Computed values

Calculations on a sheet of GeSb2Se4 in R3m (1 layer) with rev-vdW-DF2 yield a mean NN distance of 2.785 Å, a distance between the outermost atomic planes of 10.52 Å and a lattice constant a of 3.994 Å.

With PBE, we obtain for a (101)-oriented surface of Cs₂SnBr₂I₄ in I4/mmm, tetragonal (film 20.5 angstroms in thickness) a mean NN distance of 3.053 Å, a slab thickness between the outermost nuclei of 17.19 Å and a minimum nearest-neighbour distance of 2.675 Å.

Calculations on the (11-20) surface of In2GaAs3 in P3m1 (4.3 Å film) with PBE yield a mean NN distance of 2.536 Å, a slab thickness between the outermost nuclei of 2.829 Å and a minimum nearest-neighbour distance of 2.444 Å.

With PBEsol, we obtain for a (0001)-oriented film of Mn₃Sn (ca. 8 Å thick, outermost manganese exchanged for titanium) a mean NN distance of 2.527 Å, a distance between the outermost atomic planes of 7.913 Å and a separation between a replacement atom and the closest atom in the rest of the thin film of 2.463 Å.

With PBE, we obtain for a (110)-oriented surface of Mo₆C₅ in C2/m, monoclinic (film 13.3 angstroms in thickness) a mean NN distance of 2.050 Å, a slab thickness between the outermost nuclei of 12.07 Å and a minimum nearest-neighbour distance of 1.960 Å.

With PBE+D3(BJ), we obtain for a sheet of SnSSe in P3m1 (1 layer) a mean NN distance of 2.638 Å, a distance between the outermost atomic planes of 3.083 Å and a lattice constant a of 3.739 Å.

Calculations on the (11-20) surface of GaAl3As3Bi in R3m (6.2 Å film) with r2SCAN yield a mean NN distance of 2.481 Å, a slab thickness between the outermost nuclei of 5.170 Å and a minimum nearest-neighbour distance of 2.422 Å.

With PBEsol, we obtain for the (101) surface of CuO in P42/mmc (5.0 Å film) a mean NN distance of 1.837 Å, a slab thickness between the outermost nuclei of 3.487 Å and a minimum nearest-neighbour distance of 1.813 Å.

Calculations on the (100) surface of Pb4SSe2Te in C2/m (14.2 Å film) with PBEsol yield a mean NN distance of 2.846 Å, a slab thickness between the outermost nuclei of 13.95 Å and a minimum nearest-neighbour distance of 2.736 Å.

Calculations on a sheet of SnGeSb4Se4Te4 in Cm (2 layers) with rVV10 yield a mean NN distance of 2.891 Å, a distance between the outermost atomic planes of 24.78 Å and an average layer-to-layer distance of 13.72 Å.

With PBE, we obtain for a (010)-oriented surface of NbMn in Cmmm, orthorhombic (film 9.0 angstroms in thickness) a mean NN distance of 2.572 Å, a slab thickness between the outermost nuclei of 6.959 Å and a minimum nearest-neighbour distance of 2.544 Å.

With PBEsol, we obtain for the (11-20) surface of CoCuSi4 in R-3m (5.8 Å film) a mean NN distance of 2.324 Å, a slab thickness between the outermost nuclei of 4.028 Å and a minimum nearest-neighbour distance of 2.261 Å.

With PBEsol, we obtain for the (010) surface of TiNb2CN2 in Imm2 (8.7 Å film) a mean NN distance of 2.109 Å, a slab thickness between the outermost nuclei of 6.688 Å and a minimum nearest-neighbour distance of 2.050 Å.

Calculations on a (001)-oriented surface of rock-salt strontium monosulfide (film 17.9 angstroms in thickness) with PBEsol yield a mean NN distance of 2.965 Å, a slab thickness between the outermost nuclei of 14.94 Å and a minimum nearest-neighbour distance of 2.928 Å.

With PBEsol, we obtain for a (112̄0)-oriented surface of ordered Mg₀.₅Zn₀.₅O in R3̄m, rhombohedral (film 4.5 angstroms in thickness) a mean NN distance of 2.009 Å, a slab thickness between the outermost nuclei of 2.927 Å and a minimum nearest-neighbour distance of 1.990 Å.

With PBEsol, we obtain for a (100)-oriented surface of Ni₂GaSb in Pmn2₁, orthorhombic (film 7.3 angstroms in thickness) a mean NN distance of 2.406 Å, a slab thickness between the outermost nuclei of 6.589 Å and a minimum nearest-neighbour distance of 2.366 Å.

Calculations on a (101̄1)-oriented surface of tellurium-I (film 11.6 angstroms in thickness) with PBEsol yield a mean NN distance of 2.798 Å, a slab thickness between the outermost nuclei of 12.12 Å and a minimum nearest-neighbour distance of 2.645 Å.

With PBE, we obtain for a (001)-oriented surface of B20 nickel monosilicide in P2₁3, cubic (film 9.0 angstroms in thickness) a mean NN distance of 2.333 Å, a slab thickness between the outermost nuclei of 7.718 Å and a minimum nearest-neighbour distance of 2.282 Å.

Calculations on a (010)-oriented surface of PdNiGeSi in Pmn2₁, orthorhombic (film 11.4 angstroms in thickness) with PBE yield a mean NN distance of 2.384 Å, a slab thickness between the outermost nuclei of 10.61 Å and a minimum nearest-neighbour distance of 2.292 Å.

Calculations on the (110) surface of MgO in Fm-3m (10.5 Å film) with PBE yield a mean NN distance of 2.067 Å, a slab thickness between the outermost nuclei of 8.932 Å and a minimum nearest-neighbour distance of 2.020 Å.

Calculations on a (110)-oriented surface of ZrCoBi in F4̄3m, cubic (film 10.9 angstroms in thickness) with PBEsol yield a mean NN distance of 2.564 Å, a slab thickness between the outermost nuclei of 9.174 Å and a minimum nearest-neighbour distance of 2.403 Å.

With PBE, we obtain for a (100)-oriented surface of Nb₂CN in Imm2, orthorhombic (film 6.0 angstroms in thickness) a mean NN distance of 2.114 Å, a slab thickness between the outermost nuclei of 4.274 Å and a minimum nearest-neighbour distance of 2.026 Å.

Calculations on the (11-20) surface of TaNbN in P3m1 (7.8 Å film) with PBEsol yield a mean NN distance of 2.084 Å, a slab thickness between the outermost nuclei of 6.182 Å and a minimum nearest-neighbour distance of 2.010 Å.

Calculations on a (001)-oriented film of NiCu₄ (film thickness ~11 Å, {311}-oriented with respect to the parent cubic axes, Fe in place of the outermost Cu) with PBE yield a mean NN distance of 2.470 Å, a distance between the outermost atomic planes of 9.469 Å and a separation between a replacement atom and the closest atom in the rest of the thin film of 2.414 Å.